Formula; Space group; System; Functional; Remark; Result
Ru4 Sc3 Sn1; #229; gap: HSE06, wavelength: 365, period: 100, width: 30, height: 150; an index that was given by hand; a lower bound, with an index that was given by hand; wire-grid extinction ratio at 365 nm 67.6 dB
Hf4 Ir4 Pt3 Sb7 Sc3; #44; -; Meep, on r2SCAN with the gap of HSE06; -; "wire-grid extinction ratio at 365 nm 60.4 dB; wire-grid transmittance at 365 nm 57 %"
La1 O2 Si3; #164; -; Meep, on r2SCAN with the gap of HSE06; -; "wire-grid extinction ratio at 365 nm 17.3 dB; wire-grid transmittance at 365 nm 71 %"
Cd1 Mg2 Sb6 Sr3 Zn3; #156; -; Meep, on r2SCAN with the gap of HSE06; -; "wire-grid extinction ratio at 365 nm 64.1 dB; wire-grid transmittance at 365 nm 57 %"
Pt2 Ta1; #71; -; Meep, on r2SCAN; -; "wire-grid extinction ratio at 365 nm 45.4 dB; wire-grid transmittance at 365 nm 61 %"
Ca3LaSi4; Pmm2; -; Meep, on r2SCAN; -; "wire-grid extinction ratio at 365 nm 32.9 dB; wire-grid transmittance at 365 nm 64 %"
In1 Os3 Y2; #166; gap: HSE06, wavelength: 365, period: 100, width: 30, height: 150; Meep, on r2SCAN; -; "wire-grid extinction ratio at 365 nm 32.0 dB; wire-grid transmittance at 365 nm 65 %"
N1 Re2 W1; #187; -; Meep, on r2SCAN; -; "wire-grid extinction ratio at 365 nm 54.7 dB; wire-grid transmittance at 365 nm 58 %"
half-Heusler ScAuSn; #216; -; Meep, on r2SCAN with the gap of HSE06; -; "wire-grid extinction ratio at 365 nm 34.9 dB; wire-grid transmittance at 365 nm 64 %"
Re1 Si12 Ti3 W2; #21; -; Meep, on r2SCAN; a lower bound; wire-grid extinction ratio at 365 nm 67.6 dB
Hf2 In1 Pt2 Sb1; #115; gap: HSE06, wavelength: 365, period: 100, width: 30, height: 150; Meep, on PBEsol with the gap of HSE06; -; "wire-grid extinction ratio at 365 nm 46.2 dB; wire-grid transmittance at 365 nm 61 %"
Y2AlGe2; Immm; -; Meep, on r2SCAN; -; "wire-grid extinction ratio at 365 nm 31.9 dB; wire-grid transmittance at 365 nm 65 %"
ordered In0.5GaAl0.5BiSb; #160; -; Meep, on r2SCAN; a lower bound; wire-grid extinction ratio at 365 nm 67.6 dB
As4 Ga2 Hg1 Si1; #121; -; Meep, on r2SCAN with the gap of HSE06; -; "wire-grid extinction ratio at 365 nm 35.2 dB; wire-grid transmittance at 365 nm 62 %"
La1 O6 Rh1 W1; #12; -; Meep, on r2SCAN+U with the gap of HSE06; -; "wire-grid extinction ratio at 365 nm 3.0 dB; wire-grid transmittance at 365 nm 92 %"
ordered BaSb1.5As0.5; #6; -; Meep, on r2SCAN; -; "wire-grid extinction ratio at 365 nm 31.2 dB; wire-grid transmittance at 365 nm 65 %"
B12 Lu1; #225; -; Meep, on r2SCAN; -; "wire-grid extinction ratio at 365 nm 23.9 dB; wire-grid transmittance at 365 nm 67 %"
Co1 Ni4 W2; #12; gap: HSE06, wavelength: 365, period: 100, width: 30, height: 150; Meep, on r2SCAN; -; "wire-grid extinction ratio at 365 nm 39.7 dB; wire-grid transmittance at 365 nm 67 %"
Al4 Ga4 Os1 Ru3; #99; gap: HSE06, wavelength: 365, period: 100, width: 30, height: 120; Meep, on r2SCAN; -; "wire-grid extinction ratio at 365 nm 44.0 dB; wire-grid transmittance at 365 nm 65 %"
BaPtSb; P-6m2; -; Meep, on r2SCAN; -; "wire-grid extinction ratio at 365 nm 13.5 dB; wire-grid transmittance at 365 nm 71 %"
B1 Nb2; #136; -; Meep, on r2SCAN; -; "wire-grid extinction ratio at 365 nm 38.9 dB; wire-grid transmittance at 365 nm 63 %"
B1 Re3; #63; -; Meep, on r2SCAN; -; "wire-grid extinction ratio at 365 nm 41.2 dB; wire-grid transmittance at 365 nm 63 %"
C1 Mo2 N1 Re2; #187; -; Meep, on r2SCAN; -; "wire-grid extinction ratio at 365 nm 50.9 dB; wire-grid transmittance at 365 nm 57 %"
Ta2WCN2; P3m1; -; Meep, on r2SCAN; -; "wire-grid extinction ratio at 365 nm 40.2 dB; wire-grid transmittance at 365 nm 59 %"
Re3C; R-3c; -; Meep, on r2SCAN; -; "wire-grid extinction ratio at 365 nm 40.7 dB; wire-grid transmittance at 365 nm 63 %"
Au3 Re1 Ta2; #129; -; Meep, on r2SCAN; -; "wire-grid extinction ratio at 365 nm 42.9 dB; wire-grid transmittance at 365 nm 62 %"
Rh3Ir5Sb8Se6S2; P1; -; Meep, on r2SCAN with the gap of HSE06; -; "wire-grid extinction ratio at 365 nm 56.6 dB; wire-grid transmittance at 365 nm 57 %"
Mo3 N4 Ti1; #186; -; Meep, on r2SCAN; -; "wire-grid extinction ratio at 365 nm 33.6 dB; wire-grid transmittance at 365 nm 65 %"
Ni2 O8 Pd3; #166; -; Meep, on r2SCAN+U with the gap of HSE06; -; "wire-grid extinction ratio at 365 nm 3.4 dB; wire-grid transmittance at 365 nm 91 %"
ordered MgHf1.5Ti0.5CoNi2Sb3; #156; -; Meep, on r2SCAN with the gap of HSE06; -; "wire-grid extinction ratio at 365 nm 46.6 dB; wire-grid transmittance at 365 nm 61 %"
TmGeO; P-3m1; -; Meep, on r2SCAN with the gap of HSE06; -; "wire-grid extinction ratio at 365 nm 43.2 dB; wire-grid transmittance at 365 nm 57 %"
Al4 Be20 Co4 Ru1 Si1; #160; -; Meep, on r2SCAN with the gap of HSE06; -; "wire-grid extinction ratio at 365 nm 55.6 dB; wire-grid transmittance at 365 nm 59 %"